Simulation summary

Calculations on the band of the skeletal bend at C bonded to Ni, O and Ru (mixed with the skeletal bend at Ni bonded to three C and three Ru; the lower in wavenumber of 2 such; one mode per cell) at the reacting site after the step Ni(CO)4 → Ni(CO)3* + CO* on adsorbate-free Ru(0001) (1.0 nm² per periodic cell) with r²SCAN+rVV10 (remark: such values missed their lab check in r2SCAN+rVV10; the product may have lower forms) yield a harmonic vibrational frequency of 306 cm-1.
With RPBE on rescaled r²SCAN geometries, we obtain for a free-standing 1.73 nm thick (010) film of ZrSi2 [Cmcm] (11 atomic layers, both faces Si-terminated and cut 2.14 Å above the next Zr layer, 300 K, current along [001]) (remark: not checked against measurements) a G_ball/W of 12.4 G₀/nm, a G_ballistic/A of 0.549 ×10¹⁵ S/m², a ballistic G/A as a fraction of the bulk value of 1.44 and a fraction of bulk conductivity at the same constant scattering time of 1.21.
With RPBE on rescaled r²SCAN geometries, we obtain for an extra N atom in amorphous Al60Ti40 (in one cell, at the highest saddle of the easiest endless path, with nearby atoms Al 1.83, Ti 1.94, Ti 2.01, Ti 2.14, Ti 2.17 Å away, without zero-point energy) (remark: not checked against measurements; for H in metallic glasses such barriers are mostly above the measured ones; a learned potential made the glass) an overall activation barrier per atom for permeation from N2 in the gas phase of -0.50 eV and a diffusion barrier of 1.81 eV.
With r²SCAN, we obtain for tellurium-site rhodium (Rh_Te) in alpha-TeO2 [P41212] (remark: this charge state isn't settled) a Bader charge of the Rh atom in charge state 0 of 1.60 e.
With binary-encounter-Bethe (BEB) theory on G0W0 levels//ωB97X-D3(BJ), we obtain for gaseous SnF(dmamp) (name: (1-dimethylamino-2-methyl-2-propoxo)fluorotin) (remark: not checked against measurements) a position of the maximum in the electron ionisation cross-section of 77 eV.
With r²SCAN+rVV10, we obtain for the reaction Zn* + 2 F* + TMEDA(g) → ZnF2(TMEDA)(g) (TMEDA = tetramethylethylenediamine) at the added Zn atom (originally bonded to 5 F) on ZnF2(110) slab with one more ZnF2 unit (1.65 nm² slab cell) (remark: not checked against measurements) an overall reaction energy per removed atom of 0.62 eV.
Calculations on the reaction CCTBA → CO* + C11H10Co2O5* (dissociative adsorption) on adsorbate-free Ir(111) (in-plane supercell area 1.02 nm²) with RPBE//r²SCAN+rVV10 (remark: r2SCAN+rVV10 missed its lab check on barriers; the saddle may be that of another motion) yield an Ea (relative to the adsorbed state) of 0.83 eV, a ΔETS with reactants at infinite separation as reference of 1.49 eV, an Ea,rev of 1.70 eV and an energetic span of the reaction path (largest rise from any state to a later one) of 1.49 eV.
Calculations on interstitial lithium (Li_i) in beta-Ga2O3 (charge +1, Cs symmetry, local vibrational mode: the only one, mainly a stretch of O-Li) with RPBE at r²SCAN's lattice (remark: its lab check passed, but had no case like this) yield a harmonic frequency of 880 cm-1.
With HSE06 on r²SCAN geometries, we obtain for a Zn atom (bonded to 4 O; 3.73 Å from the defect) at an O vacancy (charge 0; the missing O was bonded to 1 In and 3 Zn; nearest metals Zn at 1.5 Å, Zn at 2.0 Å, Zn at 2.4 Å, In at 2.5 Å and Zn at 3.1 Å) in amorphous indium zinc oxide with an atomic In:Zn ratio of 1:5 (remark: such values missed their lab check; a learned potential made the glass) a ⁶⁷Zn NQCC (C_Q) of 13.3 MHz.
Calculations on an I atom (bonded to Ti; one of 4 alike) of intact adsorbed TiI4 on OH/H-terminated Si(100)-(2×1) (one of each per dimer, all OH on the same side of the dimer row) (surface concentration Γ = 0.85 nm⁻²) with HSE06 ΔSCF on r²SCAN+rVV10 geometries (remark: not checked against measurements; the surface is metastable, as it has a lower form; less sure, as electrons probably drifted into a level that the hole pulls down) yield a core-level I 3d5/2 binding-energy shift (relative to I bonded to Ti in gaseous titanium tetraiodide) of -1.97 eV.
Calculations on S substituting for Ni at the coincidence interface of Si-terminated NiSi2(111) with O-terminated α-quartz SiO2(0001) (one solute atom per 0.88 nm², matched at 7:4 surface cells, rotated by 19.1°, SiO2 strained by 2.4% and 2.4%) with RPBE (remark: not checked against measurements; an idealized interface, with no sites tried inside the SiO2; the partner has distorted; may depend strongly on the coverage; the solute relaxes over 1 Å off that site) yield a segregation energy at the most stable site, relative to a substitutional site in bulk NiSi2 (negative = favorable segregation) of -3.88 eV.
Calculations on a single Cs atom adsorbed on a suspended h-BN monolayer with rev-vdW-DF2 (remark: a further charge may be stable) yield a stable charge state at midgap Fermi level of 1 e.